Crystal  Symmetry  Theory  Mean atomic volume [Å³ per atom]
orthorhombic Mg2ZnO3  Cmc21  r2SCAN  12
orthorhombic Co2CuGe2  Pnma  r2SCAN  13
Rb2NiAs2  Cmcm  r2SCANh  29
rhombohedral Tl6WO12  R-3  r2SCAN+rVV10  13
Ta63VN64  Fm-3m  PBEsol  10
CsY3O5  Pnma  r2SCAN+rVV10  17
triclinic Hg8Zn3CoSe12  P1  r2SCAN+rVV10  26
monoclinic AgBSe2  Cc  r2SCAN+rVV10  19